Simulation summary

orthorhombic CaO3Ti [Pnma], Mo at the Ti position, Mo doping level: 12.5%
functional: DFT (PBEsol)
remark: doubtful: differences from other cells or methods may come from unequal k-meshes, smearings or other settings
largest local spin magnetic moment μ_spin: 0.205 Bohr magnetons

PdNiF6 [R-3]
functional: HISS
largest local spin magnetic moment μ_spin: 1.815 Bohr magnetons

CaMg2MnSe4 [Fmmm]
functional: LAK
largest local spin magnetic moment μ_spin: 4.408 Bohr magnetons

K6MnTe4 [P63mc]
functional: DFT (r2SCAN)
largest local spin magnetic moment μ_spin: 4.520 Bohr magnetons

ceria (CeO2) [Fm-3m], C substituting for O, 2.5% C
functional: DFT (PBEsol)
remark: doubtful
largest local spin magnetic moment μ_spin: 1.013 Bohr magnetons

BFe4Lu [P6/mmm]
functional: hybrid DFT (HSE06)
largest local spin magnetic moment μ_spin: 2.921 Bohr magnetons

PtS8Sn2V [Cm], atomically thin sheet, 1-layer
functional: rVV10
largest local spin magnetic moment μ_spin: 1.035 Bohr magnetons

4H-CGe, neutral Ge vacancy (site 2 of 2), 32 atoms/cell
functional: DFT (r2SCAN)
largest local spin magnetic moment μ_spin: 0.437 Bohr magnetons

Ca2O4V, slab cut parallel to the (010) plane, approximately 14 Å thick, indexed in the ordered unit cell, with Pb on the outermost Ca sites
functional: HSE12s
largest local spin magnetic moment μ_spin: 0.868 Bohr magnetons

At2Mn [C2/m]
functional: optB88-vdW
largest local spin magnetic moment μ_spin: 4.270 Bohr magnetons

CaO6V2 [C2/m], C at the O position (site 3 of 3), 1/18 substitution
functional: hybrid DFT (HSE06)
remark: doubtful: differences from other cells or methods may come from unequal k-meshes, smearings or other settings
largest local spin magnetic moment μ_spin: 0.916 Bohr magnetons

GeMoO5Sr [C2/c], neutral O vacancy (site 1 of 3), 32 atoms/cell
functional: DFT (r2SCAN)
largest local spin magnetic moment μ_spin: 1.701 Bohr magnetons

antifluorite Mg2Si, neutral Mg-on-Si antisite defect, 48 atoms/cell
functional: WC
largest local spin magnetic moment μ_spin: 0.000 Bohr magnetons

Cs4O4Rh [C2/m]
functional: M06-SX
largest local spin magnetic moment μ_spin: 1.774 Bohr magnetons
median energy of optical transitions: 8.764 eV

Cu2H3KO10S2 [C2/m], Au at the Cu position, 1/4 substitution
functional: r²SCAN+D3(BJ)
largest local spin magnetic moment μ_spin: 0.723 Bohr magnetons

Ca2MnI6, sheet
functional: PBEsol+U
largest local spin magnetic moment μ_spin: 4.584 Bohr magnetons

Ba2O6PrSb [R-3]
functional: DFT (PBEsol)
largest local spin magnetic moment μ_spin: 1.764 Bohr magnetons

Al2As16Ga13Ti [R3]
functional: mBEEF
largest local spin magnetic moment μ_spin: 0.833 Bohr magnetons

S5Se3VW3 [P3m1]
functional: HISS
largest local spin magnetic moment μ_spin: 1.201 Bohr magnetons

BS18Zn17 [R3m]
functional: DFT (LDA)
remark: doubtful
largest local spin magnetic moment μ_spin: 0.001 Bohr magnetons

ILaNiO6 [P312], (11-20) face, t_film = 7.8 Å
functional: HSE12s
largest local spin magnetic moment μ_spin: 1.107 Bohr magnetons

Co5IrNi4 [P3m1], Pd at the Ni position (site 2 of 4), Pd doping level: 25%
functional: DFT (PBEsol)
largest local spin magnetic moment μ_spin: 1.754 Bohr magnetons

F6MnTi [Fm-3m], (001) face, t_film = 7.9 Å
functional: DFT (r2SCAN)
largest local spin magnetic moment μ_spin: 4.326 Bohr magnetons

PtS6SnV [Cm]
functional: HSE06+D3(BJ)
largest local spin magnetic moment μ_spin: 1.287 Bohr magnetons
electronic density of states near the Fermi level (within about 0.4 eV): 0.108 states/eV per atom
DOS spin polarization near E_F: 42.56 %